compound  symmetry  case  functional  result
CuHg2ScSe4  I-4  -  r2SCAN meta-GGA  wavenumber of the lowest-lying optical phonon at the Brillouin zone centre (negative if imaginary) 27.39 cm^-1
SrAgO2  P4/mmm, #123  uniaxial strain ∥ [001]: +1.6%  DFT-LDA  wavenumber of the lowest-lying optical phonon at the Brillouin zone centre (negative if imaginary) 84.97 cm^-1
In3AlSb4  Pmm2, #25  -  r2SCAN meta-GGA  wavenumber of the lowest-lying optical phonon at the Brillouin zone centre (negative if imaginary) 40.41 cm^-1; direction-averaged lattice contribution to the thermal conductivity at 300 K 11.81 W/m-K; average κ_L at 300 K (isotopically pure) 11.88 W/m-K
Sr3Ca2Bi2O2  P-4m2  -  vdW-DF-cx  wavenumber of the lowest-lying optical phonon at the Brillouin zone centre (negative if imaginary) 40.69 cm^-1
MgNa2SnTe4  I-4, #82  -  DFT (PBEsol)  wavenumber of the lowest-lying optical phonon at the Brillouin zone centre (negative if imaginary) 27.79 cm^-1; average high-frequency dielectric constant 6.415; long-wavelength index of refraction (isotropic average) 2.533
Ti2Pb  P6_3/mmc, #194  -  DFT-LDA  wavenumber of the lowest-lying optical phonon at the Brillouin zone centre (negative if imaginary) 48.13 cm^-1
GaIn3As4  P2/m, #10  -  PET-OMAD-S (machine-learned potential)  wavenumber of the lowest-lying optical phonon at the Brillouin zone centre (negative if imaginary) 16.76 cm^-1
Hg4STe3  P3m1, #156  -  r2SCAN meta-GGA  wavenumber of the lowest-lying optical phonon at the Brillouin zone centre (negative if imaginary) 14.05 cm^-1